Computed values

1. a-InGaZnO4, O atom (of a hydroxyl; neighbours Ga at 2.02 Å (which has 6 O), In at 2.23 Å (5 O), In at 2.48 Å (5 O); H at 0.981 Å; 0.98 Å from the defect) at interstitial H (charge +1; as a hydroxyl; nearest metals In at 2.3 Å, Ga at 2.4 Å, In at 2.5 Å, Ga at 2.6 Å and Ga at 2.9 Å), 1 eV smearing, energy calibration from the experimental ZnO peak position: r2SCAN with half a core hole (remark: not checked against measurements; a learned potential made the glass) X-ray absorption cross-section σ at O K-edge peak 1 of 3 0.58 Mb, maximum cross-section σ_max of O K-edge absorption peak 2 of 3 1.25 Mb, maximum cross-section of the 3rd of 3 peaks in the O K-edge absorption spectrum 1.34 Mb